Calculated properties

Be substituting for Pt in PtCoO2 (space group R-3m) (1 in 7) was studied in DFT-PBEsol, where its ΔE_sub equals -0.9 eV.